Simulation summary

We ran a transistor's simulation (drift-diffusion, with an input set by hand) on YBi$_{3}$S$_{6}$ (R-3, #148) (carriers: electrons, level: amset-hse06, length: 25, thickness: 8, oxide: 2, gates: 2, supply: 1.5, off: -16, permittivity: 32) (remark: with a chosen input; with a gap too narrow to bar tunnelling) and found that its on-state drain current per unit width of the n-channel device is 105 μA/μm, its subthreshold swing (SS) of the n-channel transistor is 85 mV per decade and its n-channel DIBL coefficient is 165 mV/V.